First-principles data

HISS gives C on Ga's site with added H near the interface of Si3N4 on the polar faces of GaN (0.5 Å into the GaN from interface 1, the Ga face, (0001), of GaN against Si3N4) (remark: one site in one model; shallow levels aren't counted; includes a wider rearrangement of the stack) an equilibrium charge state with EF = E_VBM of GaN of 2 e and an equilibrium charge state with EF at the conduction band edge of GaN of -2 e.
TASK predicts that interstitial O near the interface of SiO2 on the polar faces of GaN (0.2 Å into the GaN from interface 1, the Ga face, (0001), of GaN against SiO2, bonded to 2 Ga + 1 N at charge +2, bonded to 3 Ga at charge -2) (remark: one site in one model; shallow levels aren't counted) has an equilibrium charge state with EF = E_VBM of GaN of 0.00 e and an equilibrium charge state with EF at the conduction band edge of GaN of -2 e.